DFT results

hexagonal Cd1 N2 Si1 in P-6m2 by DFT-PBEsol => density of electronic states g(E) within roughly 0.2 eV on either side of the Fermi level 0.458 states/eV per atom, average electron speed at the Fermi level 4.055 10⁵ m/s
orthorhombic Si6 Ta2 W1 in C222 by DFT-PBE => density of electronic states g(E) within roughly 0.2 eV on either side of the Fermi level 0.284 states/eV per atom
monoclinic Mo1 Si4 Ta3 in Pm by SCAN => density of electronic states g(E) within roughly 0.2 eV on either side of the Fermi level 0.504 states/eV per atom
hexagonal Ni5 Sc1 in P6/mmm, -1.6% uniaxial deformation along [0001] by RPBE => density of electronic states g(E) within roughly 0.2 eV on either side of the Fermi level 0.966 states/eV per atom, spin polarisation in the vicinity of the Fermi level -38.12 %, maximum site-projected spin moment 0.411 Bohr magnetons, energy relative to the unstrained structure 3.046 meV atom⁻¹, σ_uniaxial (tensile > 0) -4.215 GPa
rutile VO2 in P42/mnm by DFT (LDA) => density of electronic states g(E) within roughly 0.2 eV on either side of the Fermi level 0.777 states/eV per atom
MoVS4 in P-6m2, -2% uniaxial strain along [1-100] by rev-vdW-DF2 => density of electronic states g(E) within roughly 0.2 eV on either side of the Fermi level 0.355 states/eV per atom, spin polarisation in the vicinity of the Fermi level -27.26 %, maximum site-projected spin moment 0.612 Bohr magnetons, energy relative to the unstrained structure 4.298 meV atom⁻¹, σ_uniaxial (tensile > 0) -3.843 GPa
cubic Mn1 Pt3 in Pm-3m, at the lattice parameters of MnNi3 by DFT-PBEsol => density of electronic states g(E) within roughly 0.2 eV on either side of the Fermi level 0.799 states/eV per atom, average electron speed at the Fermi level 4.313 10⁵ m/s, spin polarisation in the vicinity of the Fermi level 44.79 %, maximum site-projected spin moment 3.086 Bohr magnetons [measured: unstrained Mn1 Pt3 (Cu3Au type, Pm-3m): ordered moment = 3.6 μB (for Mn, 77 K, atomically ordered)]
trigonal Pt1 Se4 Ti1 in P-3m1 by DFT (LDA) => density of electronic states g(E) within roughly 0.2 eV on either side of the Fermi level 0.305 states/eV per atom
tetragonal C5 Hf2 Ta3 in I4/mmm by DFT (r2SCAN) => density of electronic states g(E) within roughly 0.2 eV on either side of the Fermi level 0.259 states/eV per atom
rhombohedral C1 Hf5 N4 in R-3m, (0001) biaxial strain, ε_∥ = -3.6%, ε_⊥ = 0 by MS2 => density of electronic states g(E) within roughly 0.2 eV on either side of the Fermi level 0.262 states/eV per atom
cubic magnesium in Fm-3m by PBE+SOC => density of electronic states g(E) within roughly 0.2 eV on either side of the Fermi level 0.462 states/eV per atom, average electron speed at the Fermi level 11.55 10⁵ m/s, G_Hill 16.86 GPa, modulus of elasticity (Hill average) 43.84 GPa, C11 49.17 GPa, C12 30.14 GPa [measured: Mg (P63/mmc): shear modulus = 16.7 GPa (polycrystal), Young's modulus = 45 GPa (soft)]
hexagonal N2 Ta1 V1 in P-6m2 by vdW-DF-cx (remark: doubtful) => density of electronic states g(E) within roughly 0.2 eV on either side of the Fermi level 0.083 states/eV per atom
TaPF in Cmmm by DFT-PBE => density of electronic states g(E) within roughly 0.2 eV on either side of the Fermi level 0.412 states/eV per atom
tetragonal Ge1 In1 in I-4m2 by DFT (LDA) => density of electronic states g(E) within roughly 0.2 eV on either side of the Fermi level 0.475 states/eV per atom, average electron speed at the Fermi level 10.72 10⁵ m/s
CrTi3MoN5 in I4mm by DFT-PBEsol (remark: not the ground state) => density of electronic states g(E) within roughly 0.2 eV on either side of the Fermi level 0.431 states/eV per atom, spin polarisation in the vicinity of the Fermi level -6.26 %, maximum site-projected spin moment 1.875 Bohr magnetons
trigonal Pt2 Se4 Te2 V1 in P-3m1, (0001) biaxial strain, ε_∥ = +2%, ε_⊥ = 0 by PBE+D3(BJ) => density of electronic states g(E) within roughly 0.2 eV on either side of the Fermi level 0.542 states/eV per atom, spin polarisation in the vicinity of the Fermi level 69.95 %, maximum site-projected spin moment 1.694 Bohr magnetons, energy relative to the unstrained structure 9.823 meV atom⁻¹, average in-plane stress (tensile positive) 3.494 GPa
AlB2-type niobium diboride in P6/mmm by LAK => density of electronic states g(E) within roughly 0.2 eV on either side of the Fermi level 0.341 states/eV per atom, average electron speed at the Fermi level 8.339 10⁵ m/s
hexagonal Ca1 Cd1 Pb1 in P-62m, +1% uniaxial deformation along [1-100] by LAK => density of electronic states g(E) within roughly 0.2 eV on either side of the Fermi level 0.143 states/eV per atom
B11 ZrAg in P4/nmm, -1% biaxial strain in the (100) plane by DFT-PBEsol => density of electronic states g(E) within roughly 0.2 eV on either side of the Fermi level 0.562 states/eV per atom, average electron speed at the Fermi level 4.905 10⁵ m/s, energy relative to the unstrained structure 1.724 meV atom⁻¹, average in-plane stress (tensile positive) -1.440 GPa
γ-titanium aluminide in P4/mmm by DFT-PBEsol => density of electronic states g(E) within roughly 0.2 eV on either side of the Fermi level 0.900 states/eV per atom, average electron speed at the Fermi level 3.764 10⁵ m/s, G_Hill 68.59 GPa, modulus of elasticity (Hill average) 172.4 GPa, C11 199.0 GPa, C12 68.40 GPa [measured: TiAl (L1_0, P4/mmm): Young's modulus = 173 GPa (298 K); TiAl (γ, P4/mmm): shear modulus = 75.7 GPa (298 K)]
TiTaO4 in Cmmm, on the lattice of YTaO4 by WC => density of electronic states g(E) within roughly 0.2 eV on either side of the Fermi level 0.640 states/eV per atom, spin polarisation in the vicinity of the Fermi level 84.57 %, maximum site-projected spin moment 0.780 Bohr magnetons
monoclinic Ni2 Pd1 Pt1 Si4 in Pm, -0.75% uniaxial deformation along [010] by DFT-PBE => density of electronic states g(E) within roughly 0.2 eV on either side of the Fermi level 0.275 states/eV per atom, energy relative to the unstrained structure 0.295 meV atom⁻¹, σ_uniaxial (tensile > 0) -0.865 GPa
HfNb3N4 in Pmm2, -1.5% biaxial strain in the (010) plane by DFT-PBEsol => density of electronic states g(E) within roughly 0.2 eV on either side of the Fermi level 0.360 states/eV per atom, energy relative to the unstrained structure 11.04 meV atom⁻¹, average in-plane stress (tensile positive) -11.09 GPa
beta-tin germanium by DFT-PBE => density of electronic states g(E) within roughly 0.2 eV on either side of the Fermi level 0.411 states/eV per atom, average electron speed at the Fermi level 13.10 10⁵ m/s
Y2Mn2AlSb in Amm2 by RPBE => density of electronic states g(E) within roughly 0.2 eV on either side of the Fermi level 1.156 states/eV per atom, spin polarisation in the vicinity of the Fermi level -28.21 %, maximum site-projected spin moment 3.232 Bohr magnetons
stumpflite (PtSb) by DFT (r2SCAN) => density of electronic states g(E) within roughly 0.2 eV on either side of the Fermi level 0.445 states/eV per atom, average electron speed at the Fermi level 7.588 10⁵ m/s
tetragonal Nb1 O6 Pb2 Zr1 in P4/mmm, [110]–[001] shear strain: +2.4% by DFT-PBEsol (remark: doubtful: the cells may differ in a second way, such as a distortion that only some of them made, so their differences needn't come from the stated change) => density of electronic states g(E) within roughly 0.2 eV on either side of the Fermi level 0.327 states/eV per atom, energy relative to the unstrained structure -1.184 meV atom⁻¹, shear component of the stress tensor 0.430 GPa
orthorhombic Mn2 Ni5 Pt1 in Pmmm by WC => density of electronic states g(E) within roughly 0.2 eV on either side of the Fermi level 1.108 states/eV per atom, spin polarisation in the vicinity of the Fermi level 15.82 %, maximum site-projected spin moment 3.086 Bohr magnetons
cubic Ca3 In1 in Fm-3m, +1% equibiaxial strain in (001) by WC => density of electronic states g(E) within roughly 0.2 eV on either side of the Fermi level 0.667 states/eV per atom, average electron speed at the Fermi level 4.167 10⁵ m/s, energy relative to the unstrained structure 0.624 meV atom⁻¹, average in-plane stress (tensile positive) 0.328 GPa
γ-platinum dibismuthide, -3% equibiaxial strain in (0001) by DFT-PBE => density of electronic states g(E) within roughly 0.2 eV on either side of the Fermi level 0.345 states/eV per atom, average in-plane stress (tensile positive) -3.181 GPa
α-sodium ferrite by DFT-PBEsol (remark: not the ground state) => density of electronic states g(E) within roughly 0.2 eV on either side of the Fermi level 0.693 states/eV per atom, average electron speed at the Fermi level 1.310 10⁵ m/s, spin polarisation in the vicinity of the Fermi level -0.33 %, maximum site-projected spin moment 3.866 Bohr magnetons [measured: NaFeO2 (β, Pna21): ordered moment = 4.2 μB (for Fe, 290 K)]
Cu3Au-type TiZn3 by DFT-PBE => density of electronic states g(E) within roughly 0.2 eV on either side of the Fermi level 0.763 states/eV per atom, average electron speed at the Fermi level 3.664 10⁵ m/s